Simulation summary

bare Ru(0001), ordered monolayer of the thiol C12H26S (R-SH → RS* + ½ H2, R = dodecyl), 5.29 molecules per nm², 1 per cell by rev-vdW-DF2 (remark: this kind of calculation missed its lab check) → monolayer height, measured from the uncoated surface's highest atom to the molecules' highest atom with H omitted 17.4 Å
gas-phase F⁺ formation via e⁻ + CF₃CF=CHF → F⁺ + CHFCFCF₂ + 2e⁻, parent molecule: (Z)-1,2,3,3,3-pentafluoropropene by B2GP-PLYP-D3(BJ)//ωB97X-D3(BJ) (remark: this method's mean absolute error is over its lab check's limit) → 0 K thermochemical limit for the reaction 22.36 eV
SiO₂ (space group P3₁21), α-quartz prototype, biaxial tensile loading, εxx = εyy, σzz = 0, z ⊥ (112̄0) by r2SCAN meta-GGA → interatomic distance of the most elongated Si-O neighbor pair at 0% applied biaxial strain 1.613 Å, interatomic distance of the most elongated Si-O neighbor pair at 0.8% applied biaxial strain 1.613 Å, interatomic distance of the most elongated Si-O neighbor pair at 2% applied biaxial strain 1.615 Å, interatomic distance of the most elongated Si-O neighbor pair at 4% applied biaxial strain 1.618 Å, interatomic distance of the most elongated Si-O neighbor pair at 4.5% applied biaxial strain 1.619 Å, interatomic distance of the most elongated Si-O neighbor pair at 5% applied biaxial strain 1.620 Å
Si-terminated fluorite NiSi₂(111) homojunction at an interfacial O coverage of 14.3 atoms nm⁻², sequence from the lowest layer up, close-packed rows parallel, top and bottom leads aligned by LAK + Landauer transport (remark: the same calculation in r2SCAN missed its lab check on sharp joins of pure metals; an idealized interface; a lower structure may exist) → RA 9.62 fΩ m², ⟨R⟩, average electron reflection probability 84.1 %, ballistic Landauer conductance per unit area 0.08743 ×10¹⁵ S/m²
Si(111) capped by a monolayer of H, one on each topmost Si, etch step (*Si)SiF3 + HF(g) + H2O(g) → *SiH + H2O(g) + SiF4(g) (HF breaking the last Si-Si back bond, with H2O as the proton's relay; once the site has reacted with 2 HF), lateral cell area of 1.15 nm² by RPBE//r²SCAN+rVV10 (remark: not checked against measurements; the product probably lies well above its usual form) → reaction energy from the separated reactants to the separated products -1.29 eV
polar o-phase (Pca21) ZrO₂ (010) film with 6 layers of metal ions and vacuum on both sides, c as the polar axis, uptake of 3 H₂O per surface in a 27 Å² cell by r²SCAN on r²SCAN+rVV10 geometries (remark: not checked against measurements; some molecules are loosely bound and turn easily; sensitive to the arrangement of H) → absolute vacuum-level difference between the two surfaces 0.01 eV
(101̄0)-cut slab of B4 (wurtzite, P63mc) ZnO with 6 cationic layers and vacuum on both sides, 2×1 cell, with 1 × (O replaced by 2 F) on each face per 34 Å² cell by r²SCAN+rVV10 (remark: not checked against measurements) → surface energy σ (mean of both faces, relative to the crystal and free HF and H2O at 0 K) 0.5 J/m², energy relative to the bulk wurtzite (P63mc) phase and free HF and H2O at 0 K 83.6 meV per cation, energy of the exchange reaction between the bare film and HF, evolving H₂O, per O replaced by 2 F (negative if exothermic) -1.707 eV, absolute vacuum-level difference between the two surfaces 0.01 eV, ionisation energy change ΔIE from the bare film (bulk band-edge reference, two-face average) 0.80 eV
Ti (space group P6₃/mmc), rhodium on the titanium sublattice at the γus configuration for (101̄0) slip by 1/3[1̄21̄0] by r2SCAN meta-GGA (remark: not checked against measurements; this method probably overstates the magnetism) → ΔE_seg (site adjacent to the fault plane, nearest position, negative = segregation favored) -0.356 eV, segregation energy at the lowest-energy site near the fault (negative = bound) -0.564 eV
the gas-phase dissociative ionization e⁻ + SiCl3(OPh) → SiCl3⁺ + OPh + 2 e⁻ by ωB97M-V//ωB97X-D3(BJ) (remark: not checked against measurements) → 0 K thermochemical limit for the reaction 11.99 eV
HfO₂ (Pbcn, No. 60) with Sn substituting on 3.12% of the cation sites plus uncompensated vacancies on 3.12% of the O sublattice, fully relaxed Hf₃₁SnO₆₂ supercell, one special quasi-random structure by HSE06 on r²SCAN+rVV10 geometries (remark: not checked against measurements) → highest occupied state relative to that of the ferroelectric Pca2_1 phase (anion alignment) -0.05 eV, conduction-band offset relative to the polar Pca21 phase (anion-aligned) 0.08 eV
surface-bound CoH(PF₃)₃ on silicon-terminated CoSi₂(111) by rev-vdW-DF2 (remark: this method missed its lab check) → ΔEf [Co(s), HF(g), PH₃(g), H₂(g) reference] -7.02 eV
gaseous SeO2Cl, name: chlorodioxoselenium by ωB97M-V//ωB97X-D3(BJ) (remark: spin-contaminated) → energy of the optimised, rearranged cation relative to the vertically ionised molecule -1.72 eV
the reaction AlH3(N(CH3)3)* → AlH2(N(CH3)3)* + H* on Al-terminated θ-CuAl2(001) precovered with 8.2 Cl per nm², 1.46 nm² cell by rev-vdW-DF2 (remark: this method missed its lab check on clean surfaces' barriers; the saddle has no imaginary mode on a rigid slab; the surface itself rearranges; the layer rearranges into a higher form than its reference, and a lower one may exist; any barrier to entering the layer is left out) → TS energy vs. gas-phase reactant -1.51 eV
S₂O₃²⁻(aq), singlet; ligand, in any protonation state: thiosulfate by ωB97M-V/SMD//B3LYP-D4 with 12 explicit outer waters → average total IAO charge on the outer-sphere water molecules -0.51 e
Ta(NtBu)(NEt2)3 adsorbed on TiN(111), with a full layer of O in the places of the next N, adsorbed without dissociation, 0.68/nm² by rev-vdW-DF2 (remark: an idealized termination; a bond of the surface opens) → d_min(N_ads-Ti_surf) 2.09 Å
amorphous carbon-doped silicon oxide (SiCOH) with a methyl/Si molar ratio of one third (represented by Si₃₀C₁₀O₅₅H₃₀), one triplet O2 molecule, site of lowest insertion energy in one supercell, nearest atom of the unperturbed glass 2.56 Å from its center, tightest contact O–H 2.65 Å, thermal motion neglected by r²SCAN+rVV10 (remark: the glass is a bond-switching model; the search can miss sites where the gas takes an electron or reacts) → total Bader charge of the molecule -0.01 e, spin moment on the molecule normalized to the free-molecule value 1, molecular bond distance d_mol 1.226 Å, largest atomic displacement u_max (glass atoms only) 1.83 Å, E_strain (glass) 0.00 eV
one Mn atom on a free-standing pristine WS₂ monolayer with the trigonal prismatic 1H structure, initial adsorption site, periodic layer of 81 atoms per supercell by r²SCAN+rVV10 → highest occupied level relative to vacuum on the atom side -3.95 eV, LUMO energy relative to the vacuum level on the atom's side -3.83 eV
bare Al(111) facet, reaction MoF6 → MoF5* + F* (dissociative adsorption), 1.10 nm² slab cell by transition-state theory on RPBE//r²SCAN+rVV10 (remark: r2SCAN+rVV10 missed its lab check on barriers; a barrierless path may exist) → log10 of the rate constant in s⁻¹ from the adsorbed state at 100 °C 8.0, log10 of the rate constant in s⁻¹ from the adsorbed state at 200 °C 9.1, log10 of the rate constant in s⁻¹ from the adsorbed state at 300 °C 9.7, log10 of the rate constant in s⁻¹ from the adsorbed state at 400 °C 10.2
TiSi₂ (space group Fddd), unsupported (001) film with a thickness of 2.34 nm, made, 11-atomic-layer slab, current in the [100] direction at 300 K, axes chosen so that a < b < c by PBEsol on rescaled r²SCAN geometries (remark: not checked against measurements) → width-normalized ballistic conductance at ΔEF = -0.2 eV 17.8 G₀/nm, width-normalized ballistic conductance at ΔEF = -0.1 eV 16.2 G₀/nm, width-normalized ballistic conductance at ΔEF = +0.1 eV 15.5 G₀/nm, width-normalized ballistic conductance at ΔEF = +0.2 eV 17.0 G₀/nm
reaction Co(acac)2* → Co(acac)* + acac* on Al/Co-terminated CoAl(110) precovered with 5.0 CH3 per nm², 1.6 nm² cell, acac: acetylacetonate by rev-vdW-DF2 (remark: this method missed its lab check on clean surfaces' barriers; the layer rearranges into a higher form than its reference, and a lower one may exist; getting through the layer probably has a higher barrier; only an estimate, as no saddle converged) → energy barrier for the surface reaction from the adsorbed initial state 0.44 eV, TS energy vs. gas-phase reactant -0.59 eV
In-Ga-Zn oxide (amorphous, 4:2:3 metal atomic ratio), Zn atom (bonded to 4 O; 3.75 Å from the defect) at interstitial H (charge -1; as H on metal; nearest metals Ga at 1.6 Å, Zn at 2.0 Å, In at 2.7 Å, Zn at 3.0 Å and Zn at 3.3 Å) by LAK on r²SCAN geometries (remark: such values missed their lab check; a learned potential made the glass; usually not the lowest form at this charge) → ⁶⁷Zn NMR quadrupolar coupling parameter C_Q 22.7 MHz
rutile TiO₂ with 1 Ti replaced by Mg and 1 oxygen vacancy in a supercell of 8 formula units, most stable of the configurations considered, (110) layer coherent with IrO₂, sp. gr. Cm, a ≤ b (ideal rutile axes), single domain at 0 K, cell shape and volume fixed by r²SCAN+rVV10 with PBEsol's Born charges and ε∞ (remark: this method missed its lab check; functionals disagree on whether it's polar; for one orientation of the dopants; the cell is polar, so this may be a frozen ferroelectric's response; undoped rutile TiO2 comes out much too soft) → average static dielectric constant 67.2, static relative permittivity along the film normal 76.1, static dielectric tensor component εaa 72.0, static permittivity εb 72.0, static dielectric constant along c 57.5
InGaZnO4 (space group P2/m), Li on Zn's site, Ga and Zn ordered in rows, charge -1, atom: Ga with 5 O at 1.87 to 2.05 Å, 3.1 Å from the defect by r2SCAN meta-GGA → ground-state q_Bader(Ga) 1.93 e, Bader charge difference Δq of Ga (defective minus pristine crystal) 0.00 e
*SiH₂Cl₂ → *SiH₂Cl + *Cl over Mo(321) by optB88-vdW//rev-vdW-DF2 (remark: the same calculation in rev-vdW-DF2 missed its lab check; it probably has a faster way to split; the saddle is mainly another motion than the bond's breaking; further bonds break past the saddle) → energy barrier for the surface reaction from the adsorbed initial state 0.10 eV, TS energy vs. gas-phase reactant -0.77 eV